| formula | symmetry | system | theory | remark | result |
|---|---|---|---|---|---|
| SnO | #59 | under -1.6% of biaxial strain in the (100) plane | LDA | doubtful | near-Fermi-level density of states (DOS, window half-width ≈ 0.4 eV) 0.055 states/eV per atom |
| tetradymite-type Bi₂SeTe₂ | - | 2D form, 2 layers | RPBE+D3(BJ) | - | ionization potential 5.2 eV |